DFT results

non-crystalline SiO (atomic ratio Si:O = 93:7, 2.376 g/cm3) | r2SCAN+rVV10 (remark: a learned potential made the glass; this method failed its lab check; its conductivities tend to be low) | thermal conductivity (Allen-Feldman, 100 K): 0.440 W/(m·K) | thermal conductivity (Allen-Feldman, 150 K): 0.577 W/(m·K) | thermal conductivity (Allen-Feldman, 200 K): 0.655 W/(m·K) | thermal conductivity (Allen-Feldman, 250 K): 0.702 W/(m·K) | thermal conductivity (Allen-Feldman, 400 K): 0.763 W/(m·K) | thermal conductivity (Allen-Feldman, 500 K): 0.779 W/(m·K)
non-crystalline GaTeSe (atomic ratio Ga:Te:Se = 17:28:55) | r2SCAN+rVV10 (remark: a learned potential made the glass; this method failed its lab check; its conductivities tend to be low) | thermal conductivity (Allen-Feldman, 100 K): 0.133 W/(m·K) | thermal conductivity (Allen-Feldman, 150 K): 0.140 W/(m·K) | thermal conductivity (Allen-Feldman, 200 K): 0.142 W/(m·K) | thermal conductivity (Allen-Feldman, 250 K): 0.144 W/(m·K) | thermal conductivity (Allen-Feldman, 400 K): 0.145 W/(m·K) | thermal conductivity (Allen-Feldman, 500 K): 0.146 W/(m·K)